Calculated properties

According to PBEsol ΔSCF on r2SCAN+rVV10 geometries, an O atom (bonded to C) of intact adsorbed CO on Rh(111) (clean surface) (surface concentration Γ = 1.01 nm⁻²) (remark: not checked against measurements) has an O 1s core-electron binding energy shift (ΔCEBE) relative to O bound to C in an isolated CO molecule once the adsorbate-free substrate's work function is added of -7.04 eV.